Q: What does transition-state theory on optB88-vdW//r²SCAN+rVV10 give for the reaction C4H9S* + H2O → BuSH + OH* at a full inhibitor layer of butanethiol (bound by BuSH → C4H9S* + ½ H2; 6.1 per nm²) on Cu(111) (clean surface) (1.48 nm² surface unit cell, gas-phase pressure of 10 Pa) (remark: r2SCAN+rVV10 missed its lab check on layers' densities and losses; a higher saddle may lie on the way)?
A: The log10 of the net rate per site in s⁻¹, ignoring competing reactions (150 °C) is -12.9, the log10 of the net rate per site in s⁻¹, ignoring competing reactions (250 °C) is -9.1, the log10 of the net rate per site in s⁻¹, ignoring competing reactions (350 °C) is -6.7 and the log10 of the net rate per site in s⁻¹, ignoring competing reactions (450 °C) is -5.2.

Q: What does HSE06-D3(BJ)//r²SCAN+rVV10 give for the reaction BH3(g) → BH2* + H* (dissociative adsorption) at the two atoms of one dimer (bare Si and bare Si) on clean Si-terminated Ge(001)-(2×1) (2.56 nm² slab cell) (remark: r2SCAN+rVV10 missed its lab check on barriers; a higher saddle may lie on the way; the saddle covers only a later part of the step)?
A: The activation barrier (from the start of the path) is 0.08 eV, the transition-state energy (relative to the separated reactants) is -2.08 eV and the reverse barrier is 0.01 eV.

Task: estimate the r2SCAN result for an O atom (bonded to 2 In, 1 Ga and 1 Zn; 3.63 Å from the defect) at interstitial H (charge -1; as a hydroxyl; nearest metals Zn at 2.1 Å, Zn at 2.3 Å, Ga at 2.3 Å, In at 2.7 Å and In at 3.0 Å) in amorphous In-Ga-Zn oxide (In:Ga:Zn = 2:1:1) (remark: such values missed their lab check; a learned potential made the glass; it may ionize in a larger cell; metals trap two of the electrons, and in HSE06 such forms are almost never as stable as charge +1).
Answer: quadrupole coupling C_Q of ¹⁷O -2.37 MHz and field-gradient asymmetry η 0.79

Task: estimate the ωB97M-V//PBE0-D3(BJ) result for the gas-phase reaction NbCl5 → NbCl4 + Cl (remark: not checked against measurements).
Answer: reaction enthalpy at 298 K 267.1 kJ/mol

Task: estimate the ωB97M-V//ωB97X-D3(BJ) result for the dissociation of YCl₂(NCO) into YCl(NCO) and Cl in the gas phase (remark: not checked against measurements).
Answer: bond dissociation energy at 0 K 5.35 eV

Q: What does RPBE ΔSCF on r²SCAN+rVV10 geometries give for a C atom (bonded to H and 2 C, and to Ru of the surface; one of 2 alike) of intact adsorbed pyridine on bare Ru(0001) slab (surface concentration Γ = 0.99 nm⁻²) (remark: its lab check passed, but had no case like this)?
A: The core-level C 1s binding energy (from the Fermi level, calibrated to one measured line) is 284.24 eV.

Task: estimate the harmonic transition-state theory on optB88-vdW//rev-vdW-DF2 result for the dissociation of Al(N(CH₃)₂)3I* into Al(N(CH₃)₂)2I* and N(CH₃)₂* on Al-terminated Al₃Ti(110) (remark: the same calculation in rev-vdW-DF2 missed its lab check on barriers).
Answer: log10 of the forward rate constant in s⁻¹ (200 °C) 8.6, log10 of the forward rate constant in s⁻¹ (300 °C) 9.4, log10 of the forward rate constant in s⁻¹ (400 °C) 9.9 and log10 of the backward rate constant in s⁻¹ (300 °C, per site at unit coverages) 0.3

Q: What does r2SCAN give for polar orthorhombic (Pca21) ZrO2 with Y on 6.25% of the cation sites and compensating vacancies on 1.56% of the O sites, with the dopants filling adjacent cation planes in turn, normal to the polar phase's c axis (stress-free, Zr30Y2O63 cell, single domain, axis 1 the long one and 3 along the polarization as counted from fluorite) (remark: not checked against measurements)?
A: The piezoelectric constant e33 is -0.65 C/m², the piezoelectric constant e31 is -0.93 C/m², the piezoelectric constant e32 is -1.73 C/m², the piezoelectric constant e15 is -0.12 C/m² and the piezoelectric constant e24 is 0.99 C/m².

Q: What does HSE06 give for N on O's site in amorphous Ga2O3 (at an O site originally bonded to Ga at 1.83 Å, Ga at 1.90 Å, Ga at 1.93 Å) (remark: a learned potential made the glass; not checked against measurements, and a related check on crystals missed; one site in one model)?
A: The transition level above valence band (+1/-1) is 1.89 eV.

Task: estimate the r2SCAN result for a complex of added hydrogen and a trivalent carbon center (back-bonded to three Si) near the interface in SiO₂-covered 4H-SiC(112̄0) (depth 0.9 Å in 4H-SiC, interface 2) (remark: one site in one model; a lower structure may be missing; the same calculation in HSE06 missed its lab check).
Answer: binding energy (positive if bound) relative to a free H atom (charge 0 before and after) 4.26 eV, binding energy (positive if bound) relative to a free H atom (Fermi level at the VBM of 4H-SiC) 4.26 eV, binding energy (positive if bound) relative to a free H atom (Fermi level at mid-gap of 4H-SiC) 4.26 eV and binding energy (positive if bound) relative to a free H atom (Fermi level at the CBM of 4H-SiC) 3.22 eV

Task: estimate the HSE06 on r²SCAN geometries result for F-43m SiGe with [Ga_Ge] = 1.5×10²¹ cm⁻³ (6.25% of Ge sites) (ordered alloy, neutral dopants in a periodic supercell, undoped r2SCAN lattice parameters, without SOC) (remark: not checked against measurements).
Answer: Fermi level below the valence band edge (undoped host with as many holes in rigid bands) 0.446 eV and density of states at the Fermi level (undoped host with as many holes in rigid bands) 5.4e+21 per eV per cm³

Task: estimate the ωB97M-V//ωB97X-D3(BJ) result for the gas-phase dissociative electron attachment e⁻ + Al(vinyl)Cl → AlCl⁻ + C2H3 (remark: not checked against measurements).
Answer: thermochemical threshold energy at 0 K 1.64 eV

Task: estimate the r2SCAN result for the 12 non-hydroxyl O atoms (those within 4 Å of the defect) at interstitial H (charge -1; as a hydroxyl; nearest metals Zn at 2.6 Å, In at 2.6 Å, In at 2.7 Å, Ga at 2.8 Å and Ga at 3.1 Å) in amorphous phase of In-Ga-Zn-O with 4:2:3 cation stoichiometry (remark: not checked against measurements; a learned potential made the glass; it may ionize in a larger cell; metals trap two of the electrons, and in HSE06 such forms are almost never as stable as charge +1; without the cell's charged background, about 0.2 eV higher per unit of positive charge).
Answer: mean initial-state O 1s binding-energy shift (relative to the same atoms without the defect) -0.01 eV

Task: estimate the r2SCAN result for slip along [110] on the (001) plane of GeO₂ in P4₂/mnm (interlayer distance across the slip plane: 1.44 Å).
Answer: slip vector length 6.239 Å

Q: What does HSE06 give for O interstitial in 3:1:1 (In:Ga:Zn) amorphous In-Ga-Zn oxide (site forming a peroxide O–O dimer in charge state 0, first O bound to In (2.19 Å) and In (2.25 Å), second to Zn (2.05 Å) and In (2.23 Å)) (remark: a learned potential made the glass; not checked against measurements, and a related check on crystals missed; a single hole may be bound too weakly; one site in one model; includes a lasting rearrangement of the glass)?
A: The effective correlation energy U is -0.81 eV.

Task: estimate the PBE0-D3(BJ) result for the gas-phase reaction ScI2 → ScI + I (remark: not checked against measurements; a ground state's spin is unsure).
Answer: bond dissociation enthalpy at 298 K 362.2 kJ/mol and reaction entropy at 298 K and 1 bar 99 J/(mol K)

Q: What does r²SCAN+rVV10 give for the band of the rock of CH3 bonded to C (the lower in wavenumber of 2 such; 2 modes per cell) at the reacting site after the step N-H* + Hf(MeCp)2Me(OMe) → N-Hf(MeCp)2(OMe)* + CH4 on β-Si₃N₄(0001) with surface densities of 6.0 nm⁻² for NH₂ and 6.0 nm⁻² for NH (lateral cell size 1.5 nm²) (remark: such values missed their lab check in r2SCAN+rVV10; the product may have lower forms)?
A: The harmonic wavenumber (intensity-weighted mean) is 989 cm-1 and the harmonic wavenumber with D in place of H is 777 cm-1.

Task: estimate the PBEsol on r²SCAN geometries result for the (111) intrinsic stacking fault in Rh in Fm3̄m (εxx = εyy = +2%, with x and y in the plane) (remark: not checked against measurements).
Answer: fault energy 179 mJ/m²

Q: What does harmonic transition-state theory on r²SCAN+rVV10//rev-vdW-DF2 give for the reaction Ir(C2H4)(Cp)* → Ir(C2H4)* + (Cp)* on Al/Ir-terminated IrAl(110) (remark: the same calculation in rev-vdW-DF2 missed its lab check on barriers)?
A: The log10 of the forward rate constant in s⁻¹ (200 °C) is 4.5, the log10 of the forward rate constant in s⁻¹ (300 °C) is 6.0, the log10 of the forward rate constant in s⁻¹ (400 °C) is 7.0 and the log10 of the backward rate constant in s⁻¹ (300 °C, per site at unit coverages) is 7.4.

Task: estimate the DD-PBE0 on HSE06 geometries result for a Mn-on-Si substitution in 4H-SiC (4H polytype, charge -1, spin 2, on the quasi-cubic site of Si, about Cs symmetry, nucleus: Si with 4 C at 1.85 to 1.90 Å, 3.12 Å from the atom with the most spin, mean of 2 alike).
Answer: net spin on the atom (in its Voronoi cell) 0.020 electrons

Task: estimate the r²SCAN + harmonic transition-state theory result for migration of the H interstitial in RuTi in Pm3̄m (ignoring quantum-mechanical tunneling) (remark: not checked against measurements).
Answer: ratio of deuterium's diffusivity to hydrogen's (100 °C) 0.77, ratio of deuterium's diffusivity to hydrogen's (400 °C) 0.73 and ratio of deuterium's diffusivity to hydrogen's (800 °C) 0.72

Task: estimate the rev-vdW-DF2 result for a 3-atom W cluster on chlorinated monoclinic HfO2(-111), with 2.3 terminal Cl and 6.9 bridging Cl per nm² (lowest form found, including any reaction with the surface) (remark: the same calculation in r2SCAN+rVV10 missed its lab check; it reacts with the surface, and a lower structure may well be missing).
Answer: energy per atom relative to the bulk metal 3.22 eV and binding energy per atom against free atoms (positive if bound) 5.51 eV

Task: estimate the one-shot HSE06 on r²SCAN+rVV10 orbitals and geometries result for a freestanding (001)-oriented monoclinic ZrO₂ (P21/c) thin film with a thickness of 2 cation layers (exchange of one O for 2 F on both faces, 2 per face per 27 Å² cell) (remark: not checked against measurements).
Answer: surface energy (mean of both faces, relative to the crystal and free HF and H2O at 0 K) -1.0 J/m², energy relative to the bulk monoclinic (P21/c) phase and free HF and H2O at 0 K -834.8 meV per cation, energy change from the bare film (per O replaced by 2 F, taking up HF and giving off H2O, negative if favorable) -2.257 eV and change in ionisation energy from the bare film (from the bulk band edge, mean of both faces) 2.48 eV

Q: What does r²SCAN+rVV10 give for the reaction Hf(NEtMe)4 → C12H31HfN4* + H* (by C-H scission; Hf(NEtMe)4 = tetrakis(ethylmethylamido)hafnium) at a full inhibitor layer of pyridine (bound by pyridine → C5H4N* + ½ H2; 4.7 per nm²), less one molecule per cell, on bare W(110) (1.48 nm² cell) (remark: not checked against measurements; the inhibitors move aside, over an unknown barrier)?
A: The transition-state energy (relative to the separated reactants) is 0.43 eV, the activation barrier (from the adsorbed state) is 1.57 eV, the shift of the transition-state energy by the inhibitor (inhibited less uninhibited surface, each at its best site) is 3.84 eV and the reaction energy (from the separated reactants to the adsorbed products) is -0.68 eV.

Q: What does r²SCAN-D4//ωB97X-D3(BJ) give for the gas-phase dissociative ionization e⁻ + RuCpMe(CO) → RuMe(CO)⁺ + Cp + 2 e⁻ (remark: not checked against measurements)?
A: The thermochemical threshold energy at 0 K is 11.18 eV.

Q: What does r2SCAN give for Pt on Ir's site at the intrinsic stacking fault on (111) in Ir in Fm-3m (remark: this method missed its lab check)?
A: The change in the fault energy per 1% of sites (estimated for a dilute random solution) is 0.1 mJ/m².

Task: estimate the r2SCAN result for an O atom (bonded to 3 In and 1 Zn; 3.52 Å from the defect) at an O vacancy (charge +2; the missing O was bonded to 1 In and 3 Zn; nearest metals Zn at 2.1 Å, In at 2.2 Å, Zn at 2.3 Å, Zn at 2.4 Å and In at 3.4 Å) in amorphous In-Zn oxide (In:Zn = 1:3) (remark: such values missed their lab check; a learned potential made the glass; includes a lasting rearrangement of the glass).
Answer: quadrupole coupling C_Q of ¹⁷O 2.61 MHz and field-gradient asymmetry η 0.65

Q: What does optB86b-vdW on r²SCAN geometries give for Pt diffusing by the vacancy mechanism in NiAl in Pm3̄m (substitutional on the Ni site, paired with V_Ni) (remark: not checked against measurements; activation energies built on it missed their lab check)?
A: The migration barrier (in all three dimensions) is 2.75 eV and the top of the highest hop in which the guest moves (above the lowest guest-vacancy pair) is 2.75 eV.

Task: estimate the HSE06 on r²SCAN geometries result for a Ga atom (bonded to 5 O; 3.43 Å from the defect) at interstitial H (charge -1; as a hydroxyl; nearest metals Zn at 2.4 Å, Ga at 2.4 Å, Ga at 2.8 Å, Ga at 3.4 Å and Ga at 3.6 Å) in amorphous InGaZnO4 (cooled at 270 K/ps) (remark: such values missed their lab check; a learned potential made the glass; metals trap two of the electrons, and in HSE06 such forms are almost never as stable as charge +1; includes a lasting rearrangement of the glass).
Answer: quadrupole coupling C_Q of ⁷¹Ga 16.7 MHz

Task: estimate the r²SCAN+rVV10 result for interstitial Fe inside the layer in free-standing monolayer 2H-MoTe2 (remark: such values missed their lab check).
Answer: transition level above valence band (0/-1) 1.23 eV, transition level below conduction band (0/-1) -0.05 eV and transition level relative to the vacuum level (0/-1) -3.85 eV

Q: What does r2SCAN give for an ordered substitutional alloy with Be occupying 1/8 of the Ga sites in GaAs in F4̄3m (neutral Ga₇BeAs₈ supercell, space group F4̄3m, (111)[112̄] shear, all other stress components relaxed)?
A: The distance between the Be-As neighbours that the load stretches most (at 38.5% shear strain) is 2.454 Å, the distance between the Be-As neighbours that the load stretches most (at 42% shear strain) is 2.484 Å and the distance between the Be-As neighbours that the load stretches most (at 45.5% shear strain) is 2.513 Å.

Q: What does r²SCAN+rVV10 give for the etch step CH3F(g) → CH3 (on 1 O) + F (on 1 Ti) (CH3F breaking its C-F bond) on clean TiO₂-terminated (001) surface of tetragonal SrTiO₃ (lateral cell area of 1.21 nm²) (remark: not checked against measurements)?
A: The activation barrier (from the adsorbed state) is 1.73 eV, the transition-state energy (relative to the separated reactants) is 1.03 eV and the reverse barrier is 2.85 eV.